DFT results

Task: estimate the PBEsol on HSE06 geometries result for a phosphorus atom occupying a silicon lattice site (P_Si) in alpha-quartz SiO2 (No. 154) (charge 0, spin 1/2, about C2 symmetry, nucleus: O with 1 Si at 1.62 Å and 1 P at 1.67 Å, 1.67 Å from the atom with the most spin, mean of 2 alike) (remark: this charge is never the stable one).
Answer: isotropic ¹⁷O hyperfine constant A_iso -136 MHz, anisotropic ¹⁷O hyperfine coupling constant b (A∥ = a + 2b) -27.9 MHz, ¹⁷O CQ -5.80 MHz and spin density integrated over the atom's Voronoi cell 0.177 electrons